hexagonal ZnO(11-20) grown on cubic AlAs(110) / r²SCAN+rVV10 / work per unit area to separate the interface into two free surfaces: 1.41 J/m^2 / shortest interfacial contact distance: 1.76 Å / interface dipole (ID): -0.391 eV
cubic NaF(100) grown on half-Heusler TmNiSb(100) / r²SCAN+rVV10 / work per unit area to separate the interface into two free surfaces: 0.497 J/m^2 / shortest interfacial contact distance: 2.37 Å / interface dipole (ID): -2.49 eV